Simulation summary

Within GLLB-SC, Mg2ZnO3 [I4/mmm] (-1.6% biaxial strain in the (001) plane) is found to have a calculated lowest direct bandgap of 5.412 eV.